Calculated properties

formula; space group; functional; net magnetic moment [μB/atom]
Bi₂Hf₂S₇; P3̄m1; r²SCAN+rVV10; 0.00
cupric telluride; P4₂/mnm; r²SCAN+rVV10; 0.00